* (11-20) IrRu3 surface [P-6m2], 8.1 Å thick: OFR2 computed electronic band gap 0.00 eV